compound; symmetry; case; theory; calculated band-gap energy [eV]
Ca2IrO4; I4/mmm; at the lattice parameters of Sr2IrO4; LDA; 0.0